Computed values

| Crystal | Space group | System | Theory | Remark | ²⁷Al isotropic hyperfine coupling constant [MHz] | ²⁷Al anisotropic hyperfine constant b (A∥ = a + 2b) [MHz] |
|---|---|---|---|---|---|---|
| α-alumina | - | nearest-neighbor Si_Al–Y_Al pair, charge 0, spin 1/2, about C3 symmetry, nucleus: Al with 6 O at 1.79 to 2.00 Å, 3.76 Å from the atom with the most spin, mean of 3 alike | HSE06 hybrid DFT | this charge is never the stable one; the isotropic part lacks core polarization | 10.2 | 0.92 |
| wurtzite AlN | P63mc | Cd on Al's site, charge +1, spin 1, about C1 symmetry, nucleus: Al with 4 N at 1.88 to 1.90 Å, 1.9 Å from the atom with the most spin, mean of 2 alike | DD-PBE0 on HSE06 geometries | the isotropic part lacks core polarization | -10.2 | 0.42 |